Within PBEsol, Al$_{2}$LaGe$_{2}$ (No. 164) is found to have an ab-plane electron-phonon resistivity at 300 K of 15.79 micro-ohm cm, a phonon-limited resistivity along the c axis at 300 K of 86.11 micro-ohm cm, a λ$_{ep}$ of 0.339 and an electron mean free path (EMFP) at 300 K of 8.282 nm.

AlB2-type TaB$_{2}$ (No. 191) (at a pressure of 2 GPa) was studied in r2SCAN, where its ab-plane electron-phonon resistivity at 300 K equals 11.02 micro-ohm cm, its phonon-limited resistivity along the c axis at 300 K equals 11.01 micro-ohm cm, its λ$_{ep}$ equals 1.058 and its electron mean free path (EMFP) at 300 K equals 5.856 nm. When TaB2 (P6/mmm) at ambient pressure is measured, the resistivity is 37.4 μΩ cm (298 K, probably sintered sample) and the resistivity is 14 μΩ cm.

Within PBEsol, Nb$_{3}$VN$_{4}$ (No. 187) (at the lattice parameters of VW$_{3}$N$_{4}$) (remark: doubtful) is found to have an ab-plane electron-phonon resistivity at 300 K of 24.83 micro-ohm cm, a phonon-limited resistivity along the c axis at 300 K of 35.86 micro-ohm cm, a λ$_{ep}$ of 0.104 and an electron mean free path (EMFP) at 300 K of 22.45 nm.

Within r2SCAN, NbHfC$_{2}$ (No. 164) (at the lattice parameters of TaNbC$_{2}$) is found to have an ab-plane electron-phonon resistivity at 300 K of 50.06 micro-ohm cm, a phonon-limited resistivity along the c axis at 300 K of 46.09 micro-ohm cm, a λ$_{ep}$ of 1.049 and an electron mean free path (EMFP) at 300 K of 3.068 nm.

face-centered cubic Ir (+1.2% [001] uniaxial strain) was studied in PBEsol, where its ab-plane electron-phonon resistivity at 300 K equals 4.507 micro-ohm cm, its phonon-limited resistivity along the c axis at 300 K equals 4.408 micro-ohm cm, its λ$_{ep}$ equals 0.405 and its electron mean free path (EMFP) at 300 K equals 8.848 nm. Experimentally, unstrained Ir (Fm-3m) has a resistivity of 5.3 μΩ cm (293 K) and an electron–phonon coupling constant of 0.33 (by McMillan's formula, from Tc and Debye temperature with mu* = 0.13). Experimentally, unstrained Ir (ccp, Fm-3m) has a resistivity of 4.71 μΩ cm (273 K).

Within r2SCAN, face-centered cubic Au (+1% (001) biaxial strain) is found to have an ab-plane electron-phonon resistivity at 300 K of 2.884 micro-ohm cm, a phonon-limited resistivity along the c axis at 300 K of 2.839 micro-ohm cm, a λ$_{ep}$ of 0.207 and an electron mean free path (EMFP) at 300 K of 30.75 nm. In experiments on unstrained Au (Fm-3m), the resistivity is 2.2 μΩ cm (bulk value) and the electron–phonon coupling constant is 0.13 (femtosecond pump-probe reflectivity). In experiments on unstrained Au (fcc, Fm-3m), the resistivity is 2.2 μΩ cm (293 K).

hexagonal close-packed Zn was studied in r2SCAN, where its ab-plane electron-phonon resistivity at 300 K equals 5.862 micro-ohm cm, its phonon-limited resistivity along the c axis at 300 K equals 7.064 micro-ohm cm, its λ$_{ep}$ equals 0.453 and its electron mean free path (EMFP) at 300 K equals 16.22 nm. When Zn (P63/mmc) is measured, the resistivity is 5.8 μΩ cm (hexagonal, single crystal, in the basal plane), the resistivity is 5.83 μΩ cm (single crystal, along c, 273 K) and the electron–phonon coupling constant is 0.38 (by McMillan's formula, from measured Tc with mu* = 0.13).

W$_{2}$TiN$_{3}$ (No. 187) was studied in r2SCAN, where its ab-plane electron-phonon resistivity at 300 K equals 35.90 micro-ohm cm, its phonon-limited resistivity along the c axis at 300 K equals 60.78 micro-ohm cm, its λ$_{ep}$ equals 0.726 and its electron mean free path (EMFP) at 300 K equals 3.502 nm.

AlB2-type ZrB$_{2}$ was studied in r2SCAN, where its ab-plane electron-phonon resistivity at 300 K equals 4.826 micro-ohm cm, its phonon-limited resistivity along the c axis at 300 K equals 5.899 micro-ohm cm, its λ$_{ep}$ equals 0.126 and its electron mean free path (EMFP) at 300 K equals 47.42 nm. Experiment gives it a resistivity of 9.2 μΩ cm (298 K) and a resistivity of 9 μΩ cm.

alpha-Ta (+1% (001) biaxial strain) was studied in r2SCAN, where its ab-plane electron-phonon resistivity at 300 K equals 15.24 micro-ohm cm, its phonon-limited resistivity along the c axis at 300 K equals 14.62 micro-ohm cm, its λ$_{ep}$ equals 1.045 and its electron mean free path (EMFP) at 300 K equals 3.252 nm. Experiment gives unstrained Ta (Im-3m) a resistivity of 12.4 μΩ cm (bulk), a resistivity of 12.45 μΩ cm (293 K) and an electron–phonon coupling constant of 0.69 (tunnelling).

cubic ReO3 (Pm-3m) (+2.4% biaxial strain in the (001) plane, other dimensions held) was studied in PBEsol (remark: doubtful), where its ab-plane electron-phonon resistivity at 300 K equals 7.032 micro-ohm cm, its phonon-limited resistivity along the c axis at 300 K equals 6.073 micro-ohm cm, its λ$_{ep}$ equals 0.220 and its electron mean free path (EMFP) at 300 K equals 21.25 nm. In experiments on unstrained ReO3 (Pm-3m), the resistivity is 10 μΩ cm (300 K).

AlTi$_{2}$N MAX phase was studied in PBEsol, where its ab-plane electron-phonon resistivity at 300 K equals 16.47 micro-ohm cm, its phonon-limited resistivity along the c axis at 300 K equals 22.41 micro-ohm cm, its λ$_{ep}$ equals 0.266 and its electron mean free path (EMFP) at 300 K equals 8.706 nm. In experiments on it, the resistivity is 25 μΩ cm (ceramic) and the resistivity is 34.3 μΩ cm (211 MAX phase, 300 K, sample b, residual resistivity ratio 2.8).